Calculations on LaO(O<sub>2</sub>) in Cmcm, #63 with r²SCAN yield a ρ of 5.76 g cm⁻³, an energy above the lowest-energy combination of other phases of 60 meV per atom and a cohesive energy of 5.42 eV/atom.
Calculations on NaTaWO<sub>6</sub> (sodium tantalum tungsten oxide) in R3, #146 with r²SCAN yield a total magnetic moment per atom of 0.00 μ_B/atom.
With r2SCAN+rVV10, we obtain for HgMoTe (mercury molybdenum telluride) in Fmmm, #69 a ρ of 9.14 g cm⁻³, an energy above the lowest-energy combination of other phases of 12 meV per atom, a cohesive energy of 3.24 eV/atom and a total density of states (TDOS) at E<sub>F</sub> of 0.24 per eV per atom.
Calculations on TaVB<sub>4</sub> (tantalum vanadium boride) in P6/mmm, #191 with GGA-PBE yield a mean atomic volume of 8.5 A^3/atom.